Calculated properties

bare NiAl(110) surface, ordered monolayer of the carboxylic acid C5H10O2 (R-COOH → RCOO* + ½ H2, R = butyl); BEEF-vdW on rev-vdW-DF2 geometries (remark: not checked against measurements; a small difference, which magnifies errors); differential reaction energy per molecule from 3.46 to 4.33 molecules/nm² (negative = favorable) -2.1 eV
polar orthorhombic ZrO$_2$ (space group Pca2₁), (011) thin film, -3% epitaxial strain, lowest unconstrained path found for ferroelectric switching of 32 f.u.; r2SCAN (remark: not checked against measurements; the path passes a structure below both polar states); ferroelectric switching barrier 9.4 meV per formula unit
O diffusing inward at the Al-terminated γ-TiAl(110) surface, indices of the four-atom cell, the most weakly bound atom of an adsorbed layer of 10.2 O atoms/nm² (7 per cell), with the others left on the surface, from its most stable site up to 2.15 Å deep to that 2.15 to 5 Å deep; rev-vdW-DF2 (remark: not checked against measurements; metastable, as a structure with another adatom moved lies lower); ZPE-uncorrected overall barrier 1.25 eV; ΔZPE‡ -0.02 eV; pre-exponential factor at 300 °C 6.4e+12 s⁻¹
reactant complex of the gas-phase oxidative addition CuCp + SiH2Cl2 → Cu(SiH2Cl)CpCl, spin multiplicity 1; ωB97M-V//ωB97X-D3(BJ) (remark: not checked against measurements); H(298 K) − ΣH(free reactants, 298 K) -86.5 kJ/mol